DFT results

SiGe2N4 (P21/m), (010) surface, 6.0 Å film
functional: DFT (PBEsol)
electron affinity χ: 4.8 eV

Ge2Sb4Se3Te5 (Cm), sheet, 1 layer
functional: r²SCAN+rVV10
remark: doubtful
electron affinity χ: 5.2 eV

Sb2SSeTe (R3m), two-dimensional crystal, 2-layer
functional: LAK
remark: doubtful
electron affinity χ: 4.3 eV

PbSnSSe (R3m), (11-20) surface, 4.2 Å film
functional: DFT (PBEsol)
electron affinity χ: 3.4 eV

MgAl2H8 (P-3m1), two-dimensional crystal, 3-layer
functional: DFT (r2SCAN)
electron affinity χ: 2.9 eV

ordered In0.4Ga0.6As (C2), (100) face, thickness t = 18.5 Å
functional: PBE0@PBE
electron affinity χ: 3.4 eV

InN (F-43m), (110) surface, 10.6 Å film
functional: DFT (r2SCAN)
electron affinity χ: 4.8 eV
measured: InN (P63mc): electron affinity 5.8 eV (approximate value)

CuPt-ordered InGaAs2 (R3m), (11-20) surface, 6.3 Å film
functional: DFT (r2SCAN)
electron affinity χ: 4.5 eV

zinc-blende Si0.5Ge0.5, (110) face, 5.9 Å film with H-terminated surfaces
functional: HSE06@PBE
electron affinity χ: 2.9 eV

zinc-blende GaN, (110) face, thickness t = 4.8 Å
functional: DFT (PBE)
electron affinity χ: 4.1 eV
measured: GaN (P63mc): electron affinity 4 eV

SnSeS (Imma), (110) face, thickness t = 13.5 Å
functional: DFT (r2SCAN)
electron affinity χ: 5.3 eV

BAs (P63/mmc), sheet, 1 layer
functional: DFT (r2SCAN)
electron affinity χ: 4.1 eV